First-principles data

ordered MgS0.5Se0.5 (Cm) by DFT (PBEsol) → E_f -1.31 eV atom⁻¹
Sr2HfPbO6 (Amm2) by PW91 (remark: doubtful: it includes the strain energy of another functional's geometry) → E_f -2.49 eV atom⁻¹
NbAlN2 (P-3m1), (0001)-plane biaxial strain: +1.2% by DFT (r2SCAN) → lowest zone-centre optic mode frequency (negative when imaginary) 204.1 cm-1
Co3PdSiGe (Pm) by DFT (PBE) → atomic volume 12.2 Å³/atom
PtAuGe2 (Pnnm) by DFT-LDA → DOS within ~0.2 eV of E_F 0.383 states/eV per atom
Ru2Co2PdSi10 (R3m) by MACE-MPA-0 (machine-learned potential) → elastic stiffness constant C44 44.38 GPa, Hill-averaged Poisson ratio 0.431, isotropic aggregate V_P 5.981 km/s, polycrystalline transverse sound velocity 2.080 km/s, Debye temperature from elastic wave velocities 288.9 K
HoAs (Fm-3m), +1.5% biaxial strain in the (110) plane by DFT (PBEsol) (remark: not the ground state) → calculated density 8.279 g/cm^3, average distance from each atom to its closest neighbor 2.878 Å, minimum first-shell distance around Ho 2.878 Å, maximum first-shell bond length around holmium 2.906 Å
Bi6TeSe5 (P3m1) by hybrid DFT (HSE06) → theoretical E_gap 0.00 eV
AsF5 (I4/m), +1.6% biaxial strain parallel to (001), zero out-of-plane strain by r2SCAN+D4 → theoretical direct gap E_g,dir 5.298 eV
ZnCrF5 (C2/c) by PBE+U → cell length a 8.413 Å, length of lattice vector b 6.544 Å, lattice parameter c 7.608 Å, ∠(a, c) of the conventional cell 116.5 deg
Ga6P4AsSb (Cm) by DFT (r2SCAN) → hole effective mass (harmonic mean over directions) 0.167 m₀
YInN2 (P2_1/m), +3% biaxial strain parallel to (010), zero out-of-plane strain by DFT (r2SCAN) → average distance from each atom to its closest neighbor 2.392 Å, minimum first-shell distance around N 2.361 Å, maximum first-shell bond length around nitrogen 2.585 Å